Computed values

Within r2SCAN+rVV10, Tl₃SeCl (C2/m) is found to have a mean electron effective mass of 0.40 electron masses.
BaSrCdMoO6 (F-43m) was studied in EV93, where its mean electron effective mass equals 2.13 electron masses.
Within DFT-r2SCAN, Ta₃VPt₄Al₄ (P4̄3m) is found to have a mean electron effective mass of 0.20 electron masses.
Within rVV10, ordered WSeS₀.₅Te₀.₅ (Cm) is found to have a mean electron effective mass of 0.46 electron masses.